First-principles data

According to r²SCAN+rVV10, Pt2Se3Te (P3m1) (at 2 GPa) has a volume per atom of 21 Å³/atom. At the r²SCAN+D3(BJ)-ATM level, K2ZnCl4 (I4/mmm) shows a calculated Eg^dir of 4.314 eV.